DFT (r2SCAN) predicts that CaRh6As4 (P-6m2) has a spectral reflectance R(λ) at 450 nm of 52 %, a spectral reflectance R(λ) at 550 nm of 51 %, a spectral reflectance R(λ) at 633 nm of 50 % and a spectral reflectance R(λ) at 650 nm of 50 %.